1. bilayer with MoSi2N4 on top of BiTeBr: HSE06 with r2SCAN's spin-orbit shift computed band gap Eg of MoSi2N4 2.40 eV
2. bilayer with CdBr2 on top of PbBi2Te4: HSE06 with r2SCAN's spin-orbit shift computed band gap Eg of CdBr2 4.38 eV
3. bilayer with SnSe on top of Bi2Te2Se: HSE06 with r2SCAN's spin-orbit shift (remark: unreliable, as it has next to no gap) computed band gap Eg of SnSe 1.51 eV
4. bilayer with MoSi2N4 on top of GeBi2Te4: HSE06 with r2SCAN's spin-orbit shift computed band gap Eg of MoSi2N4 2.40 eV